When CsCo₂PuCl₈ (R32) is calculated with r2SCAN+U+rVV10, the energy above hull (E_hull) is 98 meV atom⁻¹, the crystal density is 3.84 g cm⁻³ and the energy of formation including the spin-orbit interaction is -1.635 eV/atom. We ran DFT-HSE06 on fluorite-type manganous fluoride and found that its magnitude of the largest Mn magnetic moment within atomic spheres is 4.41 μ_B. In the lab, MnF2 (rutile, P42/mnm) shows an ordered moment of 5 μB (for Mn).